Calculated properties

HSE06 ΔSCF on r2SCAN+rVV10 geometries run on α-cristobalite SiO₂(101) slab with single (Q3) silanols at a coverage of 4.9 nm⁻², C atom (in C5H13OSi; bonded to 3 H and C; one of 2 alike) of the adsorbed product of the step O-SiMe2(NMe2)* + iPrOH → O-SiMe2(OiPr)* + HNMe2 (earlier: SiMe2(NMe2)2 binds at O-H and loses NMe2 as HNMe2), areal coverage of 0.61 per square nanometer (remark: not checked against measurements; the product may have lower forms) finished: core-level C 1s binding-energy shift (relative to C bonded to 3 H and C in gaseous iPrOH) = -0.03 eV
PBEsol with a finer k-mesh on r2SCAN+rVV10 geometries run on a shorted capacitor of tetragonal (P4mm) BaTiO3 (001) between Pd(001) electrodes, 16 cation planes thick, ending in TiO2 below and BaO above, fcc Pd strained to fit the film, abrupt single-domain model, polarized toward the top interface, reached by spontaneous reversal from the opposite polarity (remark: the same calculation in HSE06 missed its lab check) finished: electron barrier Φe at the interface with negative bound polarization charge = 0.44 eV, electron Schottky barrier height with polarization pointing toward the interface = 0.59 eV, Φp (P pointing away from the interface) = 1.39 eV, hole Schottky barrier height with polarization pointing toward the interface = 1.24 eV
HSE run on Ge₄Se₃S [P1̄], copper interstitial (Cuᵢ), atomically ordered alloy (remark: a lower state may be missing; this method missed its lab check) finished: highest stable charge q = 1 e, lower limit of the stable charge states = 0.00 e
RPBE on r2SCAN+rVV10 geometries run on Cu single atom on pristine 1T-phase TiS₂ monolayer, free-standing (remark: the same calculation in r2SCAN+rVV10 missed its lab check) finished: E_sheet + E_free atom − E_sheet+atom at the most stable site = 2.55 eV, saddle-point energy for passing through, measured from the free-atom limit = -0.55 eV
r2SCAN-D4//ωB97X-D3(BJ) run on gas-phase DI channel e⁻ + InCl₂(NSi₂H₆) → 2e⁻ + InCl(NSi₂H₆)⁺ + Cl (remark: not checked against measurements) finished: thermochemical threshold Eth(0 K) = 11.21 eV
transition-state theory with Eckart tunneling on r2SCAN-D4//ωB97X-D3(BJ) run on gas-phase abstraction Ru(CH2CHCHCH2)(PhEt) + CH3 → Ru(cyclo[C(CHCH3)CHCHCHCHCH])(CH2CHCHCH2) + CH4, PhEt: ethylbenzene (remark: not checked against measurements) finished: log10 k_HPL at 100 °C (k in cm³/molecule/s) = -16.1, log10 k_HPL at 200 °C (k in cm³/molecule/s) = -15.6, log10 k_HPL at 300 °C (k in cm³/molecule/s) = -15.1, log10 k_HPL at 400 °C (k in cm³/molecule/s) = -14.8
r2SCAN+rVV10 run on an adatom of Mg on free-standing monolayer h-BN (remark: the conduction band edge is a weakly bound state; such values missed their lab check) finished: donor level (+1/0) below Ec = 4.33 eV
ωB97M-V//ωB97X-D3(BJ) run on reaction NiOCl⁺(g, rearranged) → NiCl⁺(g) + O(g) (remark: not checked against measurements; unsure, as CCSD(T) disagrees; spin-contaminated; lacks the spin-orbit correction) finished: 0 K dissociation energy = 2.06 eV
transition-state theory on CCSD(T)//PBE0-D3(BJ) with Lindemann falloff run on gas-phase reaction CH3CHNH → CH3CN + H2 (remark: the same calculation in ωB97M-V missed its lab check on main-group rates) finished: log10(k_uni/s⁻¹) at 300 °C, 100 Pa N₂ buffer gas = -22.0
PBE0-D3(BJ)//ωB97X-D3(BJ) run on polar dissociation of an isolated IrCl₂(NH₂) molecule to IrCl(NH₂)⁺ and Cl⁻ by electron impact (remark: not checked against measurements) finished: thermochemical threshold Eth(0 K) = 8.38 eV
B3LYP-D4/C-PCM run on second transition state in the aqueous cleavage of the Si-H bond of Si(SiH3)2(OH)-H (a cluster model of silicon) by water, 3 further explicit waters, in pure water, associative path; at this point: Si-H breaks and H transfer finished: interatomic distance r(Si-H) for the bond to the departing group = 1.781 Å, imaginary-mode frequency νi (magnitude) = 601 1/cm
HSE06 on r2SCAN geometries run on a-InGaZnO (In:Ga:Zn = 2:1:1), Zn atom (bonded to 4 O; 2.53 Å from the defect) at interstitial H (charge -1; as a hydroxyl; nearest metals Zn at 2.5 Å, Ga at 2.8 Å, In at 2.8 Å, In at 3.0 Å and In at 3.0 Å) (remark: such values missed their lab check; a learned potential made the glass; it may ionize in a larger cell; metals trap two of the electrons, and in HSE06 such forms are almost never as stable as charge +1) finished: ⁶⁷Zn quadrupole coupling C_Q (eQV_zz/h) = 35.1 MHz